When Pb₂Cd₂S₃Te (P1, triclinic) is calculated with MN12-SX, the computed width of the largest electronic gap close to E_F is 1.384 eV and the computed electronic gap between occupied and empty levels is 1.384 eV.
We ran GGA-PBEsol on the (100) facet of Cs₃VO₂S₂ (Imm2, orthorhombic) (6.5-Å-thick slab) and found that its average distance from each atom to its closest neighbor is 2.243 angstrom, its z_max − z_min of the slab's atomic positions is 3.648 angstrom and its closest atom–atom distance is 1.681 angstrom.
When the (112̄0) facet of HgInPSe (R3m, rhombohedral) (10.5-Å-thick slab) is calculated with r2SCAN+SOC (remark: doubtful: it includes the strain energy of another functional's geometry), the specific surface energy is 0.44 J m-2.
When the (100) surface of Ti2MoAl3 (Cmmm) (8.1 Å film) is calculated with r²SCAN, the specific surface energy is 1.78 J m-2.
We ran HSE12 on Cd substituting for Mg (next to 10 Al and 2 Mg) in Mg3Al13 (Amm2) (1 in 6) and found that its electronic DOS in a window of about ±0.4 eV centered on the Fermi energy is 0.294 states/eV per atom.
We ran rVV10 on Cu2As2ClF9 (P1) (middle pair) (remark: not the ground state; doubtful: the reference from which the result counts may be unsound) and found that its pair interaction energy (negative = attractive) is -0.334 eV.
When a neutral In-on-Ga antisite in ordered CuIn₁.₅Ga₀.₅ (P4̄m2, tetragonal) (vs. pure elements, 24 atoms/cell) is calculated with GGA-PBEsol, the defect formation enthalpy ΔH_f is 0.02 eV.
When Mn replacing Sc in LaSc₂In₃ (P4/mmm, tetragonal) (1 out of 8) is calculated with HSE (remark: doubtful), the substitution energy is 0.84 eV.